Calculated properties

With rev-vdW-DF2//r2SCAN+rVV10, we obtain for SiHCl3 adsorbed on amorphous SiO₂ surface bearing 4.1 OH groups per nm² (1.45 nm² cell) (remark: not checked against measurements; one patch of a glass that a learned potential made; the slab has a lower form) an adsorption energy for molecular (undissociated) adsorption, negative if favourable of -0.58 eV.